Calculations on the C adatom on Ru(10-11) (lowest-energy site at a coverage of 1.5 C/nm²) with rev-vdW-DF2 yield a height of C above the clean surface's top atoms of 0.43 Å, a distance from C to the nearest Ru of 2.01 Å and a Bader charge of C of -0.73 e.